DFT results

formula & space group & theory & remark & ΔH_mix relative to HfB2 (P6/mmm) and AlB2 (P6/mmm) [meV/atom] \\
\hline
Hf3AlB8 & P6/mmm, no. 191 & optB88-vdW & doubtful: it includes the strain energy of another functional's geometry & 58.89 \\